Simulation summary

Task: estimate the r²SCAN result for CoIrLu2 (space group P4/mmm) (under 2.5 GPa pressure).
Answer: D(E) averaged from about 0.2 eV below to about 0.2 eV above E_F 0.356 states/eV per atom, mean magnitude of the group velocity on the Fermi surface 6.131 10⁵ m/s, spin polarisation in the vicinity of the Fermi level 4.35 % and largest atomic spin magnetic moment 1.288 Bohr magnetons

Task: estimate the HSE12s result for Ga2Ni4LuLa (space group P-6m2).
Answer: D(E) averaged from about 0.2 eV below to about 0.2 eV above E_F 0.441 states/eV per atom, VRH shear modulus G 36.39 GPa, Hill-averaged Young's modulus 97.01 GPa, elastic constant C11 181.3 GPa, elastic constant C12 92.60 GPa and elastic constant C13 56.00 GPa

Task: estimate the HSE06 result for Cu2Ni5Ti (space group I4/mmm) ((001)-plane biaxial strain: -0.8%).
Answer: D(E) averaged from about 0.2 eV below to about 0.2 eV above E_F 0.256 states/eV per atom, E_strain 0.798 meV/atom and half-trace of the in-plane stress tensor (compression negative) -1.374 GPa

Task: estimate the OFR2 result for Sn4AuPt2 (space group R-3m).
Answer: D(E) averaged from about 0.2 eV below to about 0.2 eV above E_F 0.319 states/eV per atom

Task: estimate the rSCAN result for Mg2Ge3 (space group C2/m) (remark: doubtful).
Answer: D(E) averaged from about 0.2 eV below to about 0.2 eV above E_F 0.315 states/eV per atom

Task: estimate the SCAN result for GaCdMn4C2 (space group P-6m2).
Answer: D(E) averaged from about 0.2 eV below to about 0.2 eV above E_F 0.343 states/eV per atom, spin polarisation in the vicinity of the Fermi level -34.38 % and largest atomic spin magnetic moment 2.813 Bohr magnetons

Q: What does SOGGA11 give for Ni3Cu3Ga2 (space group Pmmm)?
A: The D(E) averaged from about 0.2 eV below to about 0.2 eV above E_F is 0.405 states/eV per atom.

Task: estimate the LDA (VWN) result for Ir2MnGe (space group Fm-3m).
Answer: D(E) averaged from about 0.2 eV below to about 0.2 eV above E_F 0.780 states/eV per atom, mean magnitude of the group velocity on the Fermi surface 2.829 10⁵ m/s, spin polarisation in the vicinity of the Fermi level -11.13 % and largest atomic spin magnetic moment 3.574 Bohr magnetons

Q: What does WC give for Co2AuCu2In (space group P3m1)?
A: The D(E) averaged from about 0.2 eV below to about 0.2 eV above E_F is 1.002 states/eV per atom, the spin polarisation in the vicinity of the Fermi level is -61.14 % and the largest atomic spin magnetic moment is 1.178 Bohr magnetons.

Task: estimate the LDA result for NiVTiSi3 (space group Amm2).
Answer: D(E) averaged from about 0.2 eV below to about 0.2 eV above E_F 0.635 states/eV per atom

Task: estimate the GGA-PBEsol result for Fe2CaSi2 (space group I4/mmm).
Answer: D(E) averaged from about 0.2 eV below to about 0.2 eV above E_F 0.848 states/eV per atom, spin polarisation in the vicinity of the Fermi level -43.07 %, largest atomic spin magnetic moment 0.734 Bohr magnetons, magnetocrystalline anisotropy energy (MAE, easy axis positive) -0.013 meV/atom, volumetric magnetocrystalline anisotropy K_mc (positive for easy axis, negative for easy plane) -0.145 MJ/m³ and local orbital moment on the most magnetic species 0.020 Bohr magnetons

Q: What does HSE06 give for RhLaP (space group I41md)?
A: The D(E) averaged from about 0.2 eV below to about 0.2 eV above E_F is 0.398 states/eV per atom.

Task: estimate the PBEsol+SOC result for NiAuAl4 (space group P3m1) (remark: doubtful).
Answer: D(E) averaged from about 0.2 eV below to about 0.2 eV above E_F 0.354 states/eV per atom

Task: estimate the WC result for Al2ZnB6 (space group P6/mmm) (at the lattice parameters of MgAl2B6).
Answer: D(E) averaged from about 0.2 eV below to about 0.2 eV above E_F 0.104 states/eV per atom

Task: estimate the GGA-PBEsol result for AuPdTi (space group I4mm).
Answer: D(E) averaged from about 0.2 eV below to about 0.2 eV above E_F 0.511 states/eV per atom and mean magnitude of the group velocity on the Fermi surface 3.662 10⁵ m/s

Q: What does LDA give for VP4 (space group C2/c) ((100)-plane biaxial strain: +1.5%)?
A: The D(E) averaged from about 0.2 eV below to about 0.2 eV above E_F is 0.503 states/eV per atom.

Q: What does r²SCAN+SOC give for NiCoRuTa (space group Pmmm)?
A: The D(E) averaged from about 0.2 eV below to about 0.2 eV above E_F is 0.590 states/eV per atom, the largest atomic spin magnetic moment is 1.274 Bohr magnetons and the maximum on-site orbital magnetic moment (absolute value) is 0.057 Bohr magnetons.

Task: estimate the mBEEF result for Ti2HfVN4 (space group R3m).
Answer: D(E) averaged from about 0.2 eV below to about 0.2 eV above E_F 0.491 states/eV per atom

Task: estimate the vdW-DF3-opt2 result for PdTiGe (space group P-62m) (+1.6% uniaxial deformation along [0001]).
Answer: D(E) averaged from about 0.2 eV below to about 0.2 eV above E_F 0.559 states/eV per atom, E_strain 1.193 meV/atom and σ_uniaxial (tensile > 0) 1.546 GPa

Q: What does AM05 give for RuPt6Ni (space group P4/mmm) (on the lattice of RuIr6Ni)?
A: The D(E) averaged from about 0.2 eV below to about 0.2 eV above E_F is 1.535 states/eV per atom and the spin polarisation in the vicinity of the Fermi level is -5.89 %.

Task: estimate the GGA-PBEsol result for Sn2Co4Mo3 (space group P-3m1) (applied [1-100]–[0001] shear of +2.25%).
Answer: D(E) averaged from about 0.2 eV below to about 0.2 eV above E_F 1.086 states/eV per atom, spin polarisation in the vicinity of the Fermi level -23.26 %, largest atomic spin magnetic moment 1.347 Bohr magnetons, E_strain -0.046 meV/atom and shear stress σ_s -0.131 GPa

Task: estimate the GGA-PBEsol result for Pb2NiBa (space group Cmcm) (-0.5% uniaxial deformation along [100]).
Answer: D(E) averaged from about 0.2 eV below to about 0.2 eV above E_F 0.685 states/eV per atom, E_strain 0.116 meV/atom and σ_uniaxial (tensile > 0) -0.275 GPa

Q: What does LDA give for Ni5Fe (space group P4/mmm) ((001)-plane biaxial strain: +3%)?
A: The D(E) averaged from about 0.2 eV below to about 0.2 eV above E_F is 1.403 states/eV per atom, the spin polarisation in the vicinity of the Fermi level is -69.89 % and the largest atomic spin magnetic moment is 2.513 Bohr magnetons.

Task: estimate the r²SCAN+rVV10 result for Sn6NO (space group R-3).
Answer: D(E) averaged from about 0.2 eV below to about 0.2 eV above E_F 0.517 states/eV per atom

Task: estimate the TPSS result for Ga2CoHf6 (space group P-62m) (under 8 GPa pressure).
Answer: D(E) averaged from about 0.2 eV below to about 0.2 eV above E_F 1.055 states/eV per atom

Q: What does WC give for ZnCu2Sc3 (space group P4/mmm)?
A: The D(E) averaged from about 0.2 eV below to about 0.2 eV above E_F is 0.732 states/eV per atom.

Q: What does LDA give for VNb2S2Se4 (space group P3m1)?
A: The D(E) averaged from about 0.2 eV below to about 0.2 eV above E_F is 0.931 states/eV per atom, the spin polarisation in the vicinity of the Fermi level is -9.38 % and the largest atomic spin magnetic moment is 0.343 Bohr magnetons.

Q: What does WC give for Nb3Hf2N4 (space group P-3m1)?
A: The D(E) averaged from about 0.2 eV below to about 0.2 eV above E_F is 0.333 states/eV per atom.

Q: What does v2-sregTM give for Pd3PtFe4 (space group C2/m)?
A: The D(E) averaged from about 0.2 eV below to about 0.2 eV above E_F is 0.605 states/eV per atom, the spin polarisation in the vicinity of the Fermi level is -52.51 % and the largest atomic spin magnetic moment is 2.971 Bohr magnetons.

Task: estimate the r²SCAN+rVV10 result for AgOsTaO6 (space group P312) ((0001)-plane biaxial strain: +2%).
Answer: D(E) averaged from about 0.2 eV below to about 0.2 eV above E_F 0.241 states/eV per atom, spin polarisation in the vicinity of the Fermi level 99.59 % and largest atomic spin magnetic moment 1.608 Bohr magnetons

Task: estimate the LDA result for InAu6Sb (space group Pmm2) (-3% uniaxial deformation along [100]) (remark: doubtful: the k-mesh, or the interpolation on it, may be too coarse).
Answer: D(E) averaged from about 0.2 eV below to about 0.2 eV above E_F 0.327 states/eV per atom

Task: estimate the GGA-PBEsol result for Y2AuMg (space group Fm-3m) (+2% biaxial strain in the (111) plane, other dimensions held).
Answer: D(E) averaged from about 0.2 eV below to about 0.2 eV above E_F 0.875 states/eV per atom, mean magnitude of the group velocity on the Fermi surface 3.271 10⁵ m/s, E_strain 8.500 meV/atom and half-trace of the in-plane stress tensor (compression negative) 2.788 GPa